Compound; Case; Theory; Remark; Core-level Zr 3d5/2 binding-energy shift (relative to the substrate's own line) [eV]; Initial-state part of the Zr 3d5/2 shift (relative to the substrate's own line) [eV]; Final-state (screening) part of the Zr 3d5/2 shift (relative to the substrate's own line) [eV]
ZrO₂(1̄11) (monoclinic, hydroxylated, bridging OH at 4.5 nm⁻²); "surface Zr atom (bonded to 6 O, and to O of the adsorbate; 1.5 Å below the adsorbate-free surface's top heavy atom) beside the adsorbed product of the step (O)2Zr(C5H5)(NMe2)* + H2O → (O)2Zr(C5H5)(OH)* + HNMe2 (earlier: ZrCp(NMe2)3 binds at O-H and loses NMe2 as HNMe2, then the grafted group loses NMe2 as HNMe2 to another O-H), at a coverage of 0.75/nm²"; r²SCAN ΔSCF on r²SCAN+rVV10 geometries; "its lab check passed, but had no case like this; the product may have lower forms; less sure for a transition metal in a compound"; 0.05; -0.03; 0.08